First-principles data

Calculations on the splitting of adsorbed SiClOCH3 into adsorbed SiOCH3 and one chlorine adatom on the silicon-terminated (210) face of HfSi (axis lengths b < c < a) with optB88-vdW//rev-vdW-DF2 (remark: not checked against measurements) yield a reaction energy relative to isolated adsorbed species, without coadsorbate interactions of -0.28 eV.

With r²SCAN+rVV10//rev-vdW-DF2, we obtain for the reaction AlH(CH3)2* → Al(CH3)2* + H* on Al/Ir-terminated IrAl(110) precovered with 9.8 F per nm² (1.02 nm² cell) (remark: this method puts whole depositions too far uphill; the surface itself rearranges; the layer rearranges into a higher form than its reference, and a lower one may exist; an adsorbed state may be short-lived; it may split as it lands; the layer has a lower arrangement that the search missed; the search may have missed a lower arrangement of the layer; may include a further rebuilding of the surface) a reaction energy relative to isolated adsorbed species, without coadsorbate interactions of 0.13 eV.

Calculations on the reaction Al(CH3)2Cl* → Al(CH3)2* + Cl* on Al/Co-terminated CoAl(110) precovered with 6.6 CH3 per nm² (0.91 nm² cell) with optB88-vdW//rev-vdW-DF2 (remark: this method puts whole depositions too far uphill; the layer rearranges into a higher form than its reference, and a lower one may exist; an adsorbed state may be short-lived) yield a reaction energy relative to isolated adsorbed species, without coadsorbate interactions of 0.05 eV.

With r²SCAN+rVV10//rev-vdW-DF2, we obtain for the reaction Al(N(CH3)2)I2* → AlI2* + N(CH3)2* on Al-terminated D023-ZrAl3(110) (remark: this method puts whole depositions too far uphill) a reaction energy relative to isolated adsorbed species, without coadsorbate interactions of -0.13 eV.

With RPBE//rev-vdW-DF2, we obtain for the cleavage of adsorbed SiBrN(CH3)2 into adsorbed SiN(CH3)2 and one Br adatom on the Si-terminated (021) face of TiSi2 in the C49 structure (lattice constants ordered a < c < b) (remark: not checked against measurements) a reaction energy relative to isolated adsorbed species, without coadsorbate interactions of -0.61 eV.

Calculations on the ligand transfer F* + AlCl(CH3)2 → CH3* + AlFCl(CH3), which hands CH3 to a top Sc atom (originally bonded to 5 F; already with 2 CH3 in place of as many F) on fivefold site of ScF3(100) (in-plane supercell area: 1.62 nm2) with HSE06-D3(BJ)//r²SCAN+rVV10 (remark: not checked against measurements; other bonds change too; the product has a lower form) yield a reaction energy at infinite separation of both reactants and products of 1.54 eV and a desorption energy (E_des) of the gas-phase product of 1.29 eV.

Calculations on the reaction SnCl3* → SnCl2* + Cl* (decomposition of an adsorbed fragment; the group's Cl moves to a surface Si atom that is three or more bonds from its site, and its Sn atom bonds to a surface Si atom that is three or more bonds from its site) at neighbouring atoms of two dimers in one row (Si-SnCl3 and Si-Cl) on otherwise clean Si(001)-2×1 (2.36 nm² cell) with rev-vdW-DF2//r²SCAN+rVV10 (remark: not checked against measurements; a state with two lone dangling bonds may have a lower, spin-polarized form; the surface rearranged as it relaxed) yield a ΔE_rxn of -0.05 eV.

Calculations on the bond-breaking step C2H5* → CH3* + CH2* on the Al/Cu-terminated (101) slab of θ-CuAl2 with r²SCAN+rVV10//rev-vdW-DF2 (remark: not checked against measurements) yield a reaction energy relative to isolated adsorbed species, without coadsorbate interactions of 0.29 eV.